First-principles data

Crystal  Symmetry  System  Functional  Remark  Result
α-quartz GeO2  -  N–Al complex (N(O)–Al(Ge)), minimum-energy configuration at every charge state  HSE  the pair may not be bound; the supercell may bias an open shell's anisotropy; not checked against measurements  (0/-1) charge transition level above the VBM at -1.5% hydrostatic volume change 2.984 eV; (0/-1) charge transition level above the VBM at +1.5% hydrostatic volume change 3.009 eV; thermodynamic transition level ε(0/-1) relative to the valence band maximum under -2% biaxial strain in the (001) plane 2.967 eV; thermodynamic transition level ε(0/-1) relative to the valence band maximum under +2% biaxial strain in the (001) plane 3.003 eV; ε(0/-1) − E_VBM for the lowest-energy orientation under [100] uniaxial stress at -1% strain 3.009 eV; ε(0/-1) − E_VBM for the lowest-energy orientation under [100] uniaxial stress at +1% strain 3.003 eV
theta-Al2O3  C2/m, monoclinic  H–Hf complex (H(i)–Hf(Al)), minimum-energy configuration at every charge state  HSE  the supercell may bias an open shell's anisotropy; not checked against measurements  (0/-1) charge transition level above the VBM at -1.5% hydrostatic volume change 6.189 eV; (0/-1) charge transition level above the VBM at +1.5% hydrostatic volume change 6.130 eV; thermodynamic transition level ε(0/-1) relative to the valence band maximum under -2% biaxial strain in the (001) plane 6.057 eV; thermodynamic transition level ε(0/-1) relative to the valence band maximum under +2% biaxial strain in the (001) plane 6.268 eV; defect level E(0/-1) − Ev, uniaxially stressed along [100] to -1% strain 6.114 eV; defect level E(0/-1) − Ev, uniaxially stressed along [100] to +1% strain 6.205 eV
quartz (SiO2)  P3_221, trigonal  Na–B complex (Na(i)–B(Si)), minimum-energy configuration at every charge state  HSE  the supercell may bias an open shell's anisotropy; not checked against measurements  (+1/0) charge transition level above the VBM at -1.5% hydrostatic volume change 1.101 eV; (+1/0) charge transition level above the VBM at +1.5% hydrostatic volume change 1.164 eV; thermodynamic transition level ε(+1/0) relative to the valence band maximum under -2% biaxial strain in the (001) plane 1.069 eV; thermodynamic transition level ε(+1/0) relative to the valence band maximum under +2% biaxial strain in the (001) plane 1.206 eV; ε(+1/0) − E_VBM for the lowest-energy orientation under [100] uniaxial stress at -1% strain 1.132 eV; ε(+1/0) − E_VBM for the lowest-energy orientation under [100] uniaxial stress at +1% strain 1.179 eV
cassiterite (SnO2)  -  In–F complex (In(Sn)–F(O)), minimum-energy configuration at every charge state  HSE  the supercell may bias an open shell's anisotropy; not checked against measurements  (+1/0) charge transition level above the VBM at -1.5% hydrostatic volume change 0.230 eV; (+1/0) charge transition level above the VBM at +1.5% hydrostatic volume change 0.271 eV; thermodynamic transition level ε(+1/0) relative to the valence band maximum under -2% biaxial strain in the (001) plane 0.235 eV; thermodynamic transition level ε(+1/0) relative to the valence band maximum under +2% biaxial strain in the (001) plane 0.279 eV; defect level E(+1/0) − Ev, uniaxially stressed along [100] to -1% strain 0.250 eV; defect level E(+1/0) − Ev, uniaxially stressed along [100] to +1% strain 0.256 eV
rhombohedral LaAlO3  R-3c, rhombohedral  N–N complex (N(O)–N(O)), minimum-energy configuration at every charge state  HSE  rough, as the host's stress is far from linear; the supercell may bias an open shell's anisotropy; not checked against measurements  (+3/+2) charge transition level above the VBM at -1.5% hydrostatic volume change 1.618 eV; (+3/+2) charge transition level above the VBM at +1.5% hydrostatic volume change 1.797 eV; thermodynamic transition level ε(+3/+2) relative to the valence band maximum under +2% biaxial strain in the (001) plane 1.750 eV; ε(+3/+2) − E_VBM for the lowest-energy orientation under [100] uniaxial stress at -1% strain 1.606 eV; ε(+3/+2) − E_VBM for the lowest-energy orientation under [100] uniaxial stress at +1% strain 1.688 eV
2H-AlN  -  Zn–Zn complex (Zn(Al)–Zn(Al)), minimum-energy configuration at every charge state  HSE  the spin is unsure; its two charges lie on unlike sites or axes; not checked against measurements  (+1/0) charge transition level above the VBM at -1.5% hydrostatic volume change 0.297 eV; (+1/0) charge transition level above the VBM at +1.5% hydrostatic volume change 0.286 eV; thermodynamic transition level ε(+1/0) relative to the valence band maximum under -2% biaxial strain in the (001) plane 0.502 eV; thermodynamic transition level ε(+1/0) relative to the valence band maximum under +2% biaxial strain in the (001) plane 0.048 eV; ε(+1/0) − E_VBM for the lowest-energy orientation under [100] uniaxial stress at -1% strain 0.394 eV; ε(+1/0) − E_VBM for the lowest-energy orientation under [100] uniaxial stress at +1% strain 0.268 eV
monoclinic HfO2  P2_1/c, monoclinic  vacancy–Nb complex (v(O)–Nb(Hf)), minimum-energy configuration at every charge state  HSE  the supercell may bias an open shell's anisotropy; not checked against measurements  (+1/0) charge transition level above the VBM at -1.5% hydrostatic volume change 3.905 eV; (+1/0) charge transition level above the VBM at +1.5% hydrostatic volume change 3.866 eV; thermodynamic transition level ε(+1/0) relative to the valence band maximum under -2% biaxial strain in the (001) plane 4.047 eV; thermodynamic transition level ε(+1/0) relative to the valence band maximum under +2% biaxial strain in the (001) plane 3.774 eV; defect level E(+1/0) − Ev, uniaxially stressed along [100] to -1% strain 3.921 eV; defect level E(+1/0) − Ev, uniaxially stressed along [100] to +1% strain 3.835 eV
C  Fd-3m  B on C's site next to Ge on C's site, in its lowest form at each charge  HSE  -  (+1/0) charge transition level above the VBM at -1.5% hydrostatic volume change 0.492 eV; (+1/0) charge transition level above the VBM at +1.5% hydrostatic volume change 0.463 eV; charge transition level ε(+1/0) relative to the VBM at -2% biaxial strain in the (001) plane, most favorable defect orientation 0.413 eV; charge transition level ε(+1/0) relative to the VBM at +2% biaxial strain in the (001) plane, most favorable defect orientation 0.227 eV; ε(+1/0) − E_VBM for the lowest-energy orientation under [110] uniaxial stress at -1% strain 0.471 eV; ε(+1/0) − E_VBM for the lowest-energy orientation under [110] uniaxial stress at +1% strain 0.431 eV
β-Ga2O3  -  Mg–Ca complex (Mg(Ga)–Ca(Ga)), minimum-energy configuration at every charge state  HSE  the pair may not be bound; the supercell may bias an open shell's anisotropy; its two charges lie on unlike sites or axes; not checked against measurements  (0/-1) charge transition level above the VBM at -1.5% hydrostatic volume change 1.057 eV; (0/-1) charge transition level above the VBM at +1.5% hydrostatic volume change 1.034 eV; thermodynamic transition level ε(0/-1) relative to the valence band maximum under -2% biaxial strain in the (001) plane 0.830 eV; defect level E(0/-1) − Ev, uniaxially stressed along [100] to -1% strain 0.967 eV; defect level E(0/-1) − Ev, uniaxially stressed along [100] to +1% strain 1.121 eV
β-Si3N4  P6_3/m, hexagonal  Ti–P complex (Ti(Si)–P(Si)), minimum-energy configuration at every charge state  HSE  the supercell may bias an open shell's anisotropy; not checked against measurements  (+1/0) charge transition level above the VBM at -1.5% hydrostatic volume change 2.895 eV; (+1/0) charge transition level above the VBM at +1.5% hydrostatic volume change 2.783 eV; thermodynamic transition level ε(+1/0) relative to the valence band maximum under -2% biaxial strain in the (001) plane 2.900 eV; thermodynamic transition level ε(+1/0) relative to the valence band maximum under +2% biaxial strain in the (001) plane 2.765 eV; ε(+1/0) − E_VBM for the lowest-energy orientation under [100] uniaxial stress at -1% strain 2.830 eV; ε(+1/0) − E_VBM for the lowest-energy orientation under [100] uniaxial stress at +1% strain 2.813 eV
alpha-GaN  -  Fe–F complex (Fe(Ga)–F(N)), minimum-energy configuration at every charge state  HSE  not checked against measurements  (+2/+1) charge transition level above the VBM at -1.5% hydrostatic volume change 1.070 eV; (+2/+1) charge transition level above the VBM at +1.5% hydrostatic volume change 1.052 eV; thermodynamic transition level ε(+2/+1) relative to the valence band maximum under -2% biaxial strain in the (001) plane 1.005 eV; thermodynamic transition level ε(+2/+1) relative to the valence band maximum under +2% biaxial strain in the (001) plane 0.962 eV; ε(+2/+1) − E_VBM for the lowest-energy orientation under [100] uniaxial stress at -1% strain 1.012 eV; ε(+2/+1) − E_VBM for the lowest-energy orientation under [100] uniaxial stress at +1% strain 1.030 eV
BN  F-43m, cubic  H–Mg complex (H(i)–Mg(B)), minimum-energy configuration at every charge state  HSE  a charge isn't stable at this strain; not checked against measurements  (+1/0) charge transition level above the VBM at -1.5% hydrostatic volume change -0.023 eV; (+1/0) charge transition level above the VBM at +1.5% hydrostatic volume change -0.021 eV; charge transition level ε(+1/0) relative to the VBM at -2% biaxial strain in the (001) plane, most favorable defect orientation -0.077 eV; charge transition level ε(+1/0) relative to the VBM at +2% biaxial strain in the (001) plane, most favorable defect orientation -0.148 eV; ε(+1/0) − E_VBM for the lowest-energy orientation under [110] uniaxial stress at -1% strain -0.076 eV; ε(+1/0) − E_VBM for the lowest-energy orientation under [110] uniaxial stress at +1% strain -0.049 eV
4H-SiC  -  O–Al complex (O(i)–Al(Si)), minimum-energy configuration at every charge state  HSE  not checked against measurements  (0/-1) charge transition level above the VBM at -1.5% hydrostatic volume change 1.376 eV; (0/-1) charge transition level above the VBM at +1.5% hydrostatic volume change 1.342 eV; thermodynamic transition level ε(0/-1) relative to the valence band maximum under -2% biaxial strain in the (001) plane 1.706 eV; thermodynamic transition level ε(0/-1) relative to the valence band maximum under +2% biaxial strain in the (001) plane 0.952 eV; ε(0/-1) − E_VBM for the lowest-energy orientation under [100] uniaxial stress at -1% strain 1.272 eV; ε(0/-1) − E_VBM for the lowest-energy orientation under [100] uniaxial stress at +1% strain 1.211 eV
cubic CdTe  -  Sn substitutional on Cd (Sn(Cd)), minimum-energy configuration at every charge state  HSE  not checked against measurements  (+1/0) charge transition level above the VBM at -1.5% hydrostatic volume change 0.905 eV; (+1/0) charge transition level above the VBM at +1.5% hydrostatic volume change 0.877 eV; thermodynamic transition level ε(+1/0) relative to the valence band maximum under -2% biaxial strain in the (001) plane 0.844 eV; thermodynamic transition level ε(+1/0) relative to the valence band maximum under +2% biaxial strain in the (001) plane 0.782 eV; defect level E(+1/0) − Ev, uniaxially stressed along [110] to -1% strain 0.852 eV; defect level E(+1/0) − Ev, uniaxially stressed along [110] to +1% strain 0.861 eV
diamond cubic Si  Fd-3m  S on Si's site next to Te on Si's site, in its lowest form at each charge  HSE  -  (+2/+1) charge transition level above the VBM at -1.5% hydrostatic volume change 0.782 eV; (+2/+1) charge transition level above the VBM at +1.5% hydrostatic volume change 0.808 eV; charge transition level ε(+2/+1) relative to the VBM at -2% biaxial strain in the (001) plane, most favorable defect orientation 0.614 eV; charge transition level ε(+2/+1) relative to the VBM at +2% biaxial strain in the (001) plane, most favorable defect orientation 0.581 eV; ε(+2/+1) − E_VBM for the lowest-energy orientation under [110] uniaxial stress at -1% strain 0.721 eV; ε(+2/+1) − E_VBM for the lowest-energy orientation under [110] uniaxial stress at +1% strain 0.779 eV
ordered Hf0.5Zr0.5O2  Pc, monoclinic  vacancy–La complex (v(O)–La(Zr)), chemically ordered alloy, most stable configuration at every charge state  HSE  the supercell may bias an open shell's anisotropy; not checked against measurements  (+1/0) charge transition level above the VBM at -1.5% hydrostatic volume change 3.952 eV; (+1/0) charge transition level above the VBM at +1.5% hydrostatic volume change 3.947 eV; thermodynamic transition level ε(+1/0) relative to the valence band maximum under -2% biaxial strain in the (001) plane 3.997 eV; thermodynamic transition level ε(+1/0) relative to the valence band maximum under +2% biaxial strain in the (001) plane 3.923 eV; defect level E(+1/0) − Ev, uniaxially stressed along [100] to -1% strain 3.915 eV; defect level E(+1/0) − Ev, uniaxially stressed along [100] to +1% strain 3.974 eV
GaSb-I  -  H–vacancy complex (H(i)–v(Ga)), minimum-energy configuration at every charge state  HSE  not checked against measurements  (-1/-2) charge transition level above the VBM at -1.5% hydrostatic volume change 0.230 eV; (-1/-2) charge transition level above the VBM at +1.5% hydrostatic volume change 0.234 eV; charge transition level ε(-1/-2) relative to the VBM at -2% biaxial strain in the (001) plane, most favorable defect orientation 0.235 eV; charge transition level ε(-1/-2) relative to the VBM at +2% biaxial strain in the (001) plane, most favorable defect orientation 0.145 eV; ε(-1/-2) − E_VBM for the lowest-energy orientation under [110] uniaxial stress at -1% strain 0.218 eV; ε(-1/-2) − E_VBM for the lowest-energy orientation under [110] uniaxial stress at +1% strain 0.220 eV
Ge-I  -  S–Al complex (S(Ge)–Al(Ge)), minimum-energy configuration at every charge state  HSE  -  (0/-1) charge transition level above the VBM at -1.5% hydrostatic volume change 0.624 eV; (0/-1) charge transition level above the VBM at +1.5% hydrostatic volume change 0.646 eV; charge transition level ε(0/-1) relative to the VBM at -2% biaxial strain in the (001) plane, most favorable defect orientation 0.468 eV; ε(0/-1) − E_VBM for the lowest-energy orientation under [110] uniaxial stress at -1% strain 0.543 eV; ε(0/-1) − E_VBM for the lowest-energy orientation under [110] uniaxial stress at +1% strain 0.570 eV
wurtzite BeO  P6_3mc, hexagonal  H–Li complex (H(i)–Li(Be)), minimum-energy configuration at every charge state  HSE  the pair may not be bound; not checked against measurements  (0/-2) charge transition level above the VBM at -1.5% hydrostatic volume change 6.396 eV; (0/-2) charge transition level above the VBM at +1.5% hydrostatic volume change 6.272 eV; thermodynamic transition level ε(0/-2) relative to the valence band maximum under -2% biaxial strain in the (001) plane 6.421 eV; thermodynamic transition level ε(0/-2) relative to the valence band maximum under +2% biaxial strain in the (001) plane 6.111 eV; ε(0/-2) − E_VBM for the lowest-energy orientation under [100] uniaxial stress at -1% strain 6.357 eV; ε(0/-2) − E_VBM for the lowest-energy orientation under [100] uniaxial stress at +1% strain 6.291 eV